Simulation summary

Formula, Symmetry, Case, Method, Remark, Result, experiment
Fe₄CoNi₁₅, No. 123, at 3 GPa, r2SCAN+rVV10, -, density of states within about 0.4 eV of the Fermi level 0.707 states/eV per atom; spin polarisation near the Fermi level -59.68 %; largest spin moment on one atom 3.197 μB, -
half-Heusler ErNiSb, No. 216, -, r²SCAN, -, elastic Debye temperature 312.4 K, -
anorpiment (As₂S₃), No. 2, at 1 GPa, HSEsol, -, calculated smallest direct gap 2.697 eV; median energy of the optical transitions 5.888 eV, "As2S3 (phase not stated) at ambient pressure: smallest direct gap 2.8 eV (single crystal, absorption)"
CuAgSn, No. 166, -, PBEsol, -, density of states within about 0.2 eV of the Fermi level 0.305 states/eV per atom, -
ordered Mg₀.₂Hg₀.₄Zn₀.₄Te, No. 20, -, r²SCAN, -, electron effective mass 0.08 m_e, -
Fe₃CoPtNi, No. 99, -, PET-OMat-S (machine-learned potential), -, lowest optical phonon at the zone centre (negative if imaginary) 100.5 cm⁻¹, -
MgHgPbSnTe₄, No. 10, -, MACE-MPA-0 (machine-learned potential), -, shear modulus (Hill average) 13.69 GPa; Young's modulus (Hill average) 36.84 GPa; Poisson's ratio (Hill average) 0.345; longitudinal speed of sound in a polycrystal 2.865 km/s; transverse speed of sound in a polycrystal 1.392 km/s; elastic Debye temperature 148.0 K, -
NaTlRuF₆, No. 216, -, SevenNet-l3i5 (machine-learned potential), -, volume 16.5 Å³/atom, -
CsPbBr₃, No. 127, -3% uniaxial strain along [001], PET-MAD-S 1.6 (machine-learned potential), -, "energy relative to the unstrained cell 5.112 meV/atom; uniaxial stress, positive in tension -1.358 GPa", -
ordered Ag₂In₀.₅Ga₀.₅BS₄, No. 5, -, MACE-MPA-0 (machine-learned potential), -, shear modulus (Hill average) 20.26 GPa; Young's modulus (Hill average) 55.04 GPa; Poisson's ratio (Hill average) 0.358; longitudinal speed of sound in a polycrystal 4.443 km/s; transverse speed of sound in a polycrystal 2.088 km/s; elastic Debye temperature 257.9 K, -
Sn₃As₂Se₃Te₃, No. 12, -, PBEsol, -, density of states within about 0.4 eV of the Fermi level 0.379 states/eV per atom, -
CsMnNiCl₆, No. 149, -, PBEsol+DMFT, -, calculated band gap 0.45 eV, -
Sc₂Rh₆B, No. 225, -, PET-MAD-S 1.6 (machine-learned potential), -, lowest optical phonon at the zone centre (negative if imaginary) 105.4 cm⁻¹, -
FeGa, No. 221, -, r2SCAN+SOC, -, "density of states within about 0.2 eV of the Fermi level 0.984 states/eV per atom; largest spin moment on one atom 2.416 μB; largest orbital moment on one atom, in size 0.075 μB", -
VWMoPd, P4mm, P4mm order with 29% unlike pairs, HSE06, -, density of states within about 0.4 eV of the Fermi level 0.484 states/eV per atom, -
Cu₂MgI₄, No. 65, -, PET-OMAD-S+D3(BJ) (machine-learned potential), -, formation energy -0.69 eV/atom, -
Ti₂Se, No. 194, on the lattice of Hf2Se, r²SCAN, -, density of states within about 0.2 eV of the Fermi level 0.891 states/eV per atom; shear modulus (Hill average) 44.91 GPa; Young's modulus (Hill average) 104.2 GPa; elastic constant C11 98.28 GPa; elastic constant C12 27.35 GPa; elastic constant C13 15.14 GPa, -
YLuTa₂N₄O₂, No. 42, -, r²SCAN, -, onset of strong absorption (10 per μm) 2.014 eV; reflectance at 589 nm 31.77 %; refractive index at 589 nm 3.489; extinction coefficient at 589 nm 0.550; refractive index at 193 nm 2.116; extinction coefficient at 193 nm 1.483, -
Lu₂Si₂S₇, No. 12, -, B3PW91, -, calculated band gap 2.95 eV, -
Mg₂MnIBr₅, No. 8, spins alternating (001) planes, r²SCAN, doubtful: it includes the strain energy of another functional's geometry, energy relative to the ferromagnetic start -1.70 meV per Mn atom, -
BaAgSeF, P4/nmm, -, PBEsol, -, calculated smallest direct gap 1.279 eV, -
ordered In₀.₈₇₅Ga₀.₁₂₅Sb, No. 115, -0.8% uniaxial strain along [110], PBEsol, -, volume 33.8 Å³/atom, -
Ti₂V₂C₃, No. 160, -, WC, -, density of states within about 0.2 eV of the Fermi level 0.489 states/eV per atom, -
PbHfS₃, No. 167, -, HSE06, -, calculated smallest direct gap 2.165 eV; energy relative to the Pm-3m structure -147.8 meV/atom, -
BiI, No. 221, -, r2SCAN+D3(BJ), -, density of states within about 0.2 eV of the Fermi level 0.828 states/eV per atom; mean Fermi velocity 7.811 10⁵ m/s; energy relative to the C2/m structure 639.9 meV/atom, -
HfPt2S2Se4, P3m1, -2.4% biaxial strain in the (0001) plane, HSE06+D3, -, strain normal to the (0001) plane 3.565 %, -
ordered GaSbTe₂.₅Se₀.₅, No. 1, -, LDA, doubtful: it includes the strain energy of another functional's geometry, formation energy -0.12 eV/atom, -
ZrIrSn, No. 189, -, optB86b-vdW, -, density of states within about 0.2 eV of the Fermi level 0.199 states/eV per atom, -
Mg₂Sc₂O₅, No. 194, -, PBEsol, -, electron effective mass 0.79 m_e, -
MnGa₂S₄, No. 164, -, rVV10, not the ground state, elastic constant C13 17.11 GPa; elastic constant C33 59.44 GPa; elastic constant C44 11.32 GPa; largest spin moment on one atom 4.270 μB; Poisson's ratio (Hill average) 0.285, -
Ag₂HgSiSe₂Te₂, No. 6, -, r²SCAN, -, formation energy -0.21 eV/atom, -
La₂Ir₄GaPb₃, No. 115, -, vdW-DF-C09, -, density of states within about 0.2 eV of the Fermi level 0.621 states/eV per atom, -